Calculated properties

r2SCAN with spin-orbit coupling, by independent particles and with the shift to HSE06's gap, at long wavelengths run on Ba2HfS4 (I4/mmm), gap: HSE06, wavelength: 589, thickness: 500 finished: long-wave refractive index by independent particles with spin-orbit coupling = 2.46, long-wave birefringence by independent particles with spin-orbit coupling = 0.031
r2SCAN with spin-orbit coupling, by independent particles and with the shift to HSE06's gap, at long wavelengths run on CsLuSn2O6 (Cmcm), gap: HSE06, wavelength: 589, thickness: 500 finished: long-wave refractive index by independent particles with spin-orbit coupling = 1.71, long-wave birefringence by independent particles with spin-orbit coupling = 0.099
r2SCAN with spin-orbit coupling, by independent particles and with the shift to HSE06's gap, at long wavelengths run on K3CuAu2As2 (C2/m), gap: HSE06, wavelength: 589, thickness: 500 finished: long-wave refractive index by independent particles with spin-orbit coupling = 2.94, long-wave birefringence by independent particles with spin-orbit coupling = 0.446
PBE with spin-orbit coupling, by independent particles and with the shift to HSE06's gap, at long wavelengths run on ThIrSb (F-43m), gap: HSE06, wavelength: 589, thickness: 500 finished: long-wave refractive index by independent particles with spin-orbit coupling = 4.33, long-wave birefringence by independent particles with spin-orbit coupling = 0.000
r2SCAN with spin-orbit coupling, by independent particles and with the shift to HSE06's gap, at long wavelengths run on KAuS2 (C2/m), gap: HSE06, wavelength: 589, thickness: 500 finished: long-wave refractive index by independent particles with spin-orbit coupling = 2.38, long-wave birefringence by independent particles with spin-orbit coupling = 1.012
PBE with spin-orbit coupling, by independent particles and with the shift to HSE06's gap, at long wavelengths run on Mg2OsH6 (R-3), gap: HSE06, wavelength: 532, thickness: 500 finished: long-wave refractive index by independent particles with spin-orbit coupling = 2.24, long-wave birefringence by independent particles with spin-orbit coupling = 0.000
PBE with spin-orbit coupling, by independent particles and with the shift to r2SCAN+rVV10's gap, at long wavelengths run on GeSe (Cmcm), gap: own, wavelength: 589, thickness: 500 finished: long-wave refractive index by independent particles with spin-orbit coupling = 5.44, long-wave birefringence by independent particles with spin-orbit coupling = 2.389
r2SCAN with spin-orbit coupling, by independent particles and with the shift to HSE06's gap, at long wavelengths run on Sr4SnTe5 (Imm2), gap: HSE06, wavelength: 589, thickness: 500 finished: long-wave refractive index by independent particles with spin-orbit coupling = 2.80, long-wave birefringence by independent particles with spin-orbit coupling = 0.310